Calculated properties

Compound & Case & Functional & Remark & EB(F 1s) (adsorbate-free surface E_vac = 0, calibrated to one experimental line) [eV] \\
\hline
hydroxylated α-Al₂O₃(0001) surface with 15.3 bridging OH groups per nm² & F atom (in F4W; bonded to W; one of 4 alike) of the adsorbed product of the step O-H* + O-WF5* → (O)2WF4* + HF (earlier: WF6 binds at O-H and loses F as HF), areal coverage of 0.73 per square nanometer & HSE06 ΔSCF on r2SCAN+rVV10 geometries & its lab check passed, but had no case like this; the product may have lower forms & 688.85 \\